{"formula": "layered hexagonal (held flat) AlN with Zn on 8.33% of the cation sites and Zr on 8.33% of the cation sites", "case": "clamped to the wurtzite phase's (0001) plane at -1% biaxial strain, one quasi-random Al40Zn4Zr4N48 cell", "xc": "r2SCAN+rVV10", "volume per cation site [Å³]": 19.60, "c/a ratio": 1.472, "mean in-plane stress (positive if tensile) [GPa]": -34.5}